2H-tungsten(IV) selenide [P6_3/mmc, #194], ε_[0001] = -2%, uniaxial by rev-vdW-DF2 → energy relative to the unstrained cell 1.557 meV/atom, uniaxial stress, positive in tension -1.177 GPa
orthorhombic lanthanum lutetium oxide, ε_[100] = +1%, uniaxial by DFT (r2SCAN) → energy relative to the unstrained cell 0.901 meV/atom, uniaxial stress, positive in tension 1.978 GPa
α-SnSe [Pnma], +1.6% uniaxial strain along [100], other dimensions held by rVV10 → energy relative to the unstrained cell 1.097 meV/atom, uniaxial stress, positive in tension 0.756 GPa
PdNi3Si4 [Amm2, #38], ε_biax = -2% in the (100) plane by SevenNet-0 (machine-learned potential) → energy relative to the unstrained cell 4.678 meV/atom, mean in-plane stress, positive in tension -3.269 GPa